Computed values

r2SCAN-L gives ordered Sr0.5Ca0.5Pt3In2 in P6/mmm (remark: doubtful) a density of states N(E) averaged over approximately E_F ± 0.4 eV of 0.282 states/eV per atom.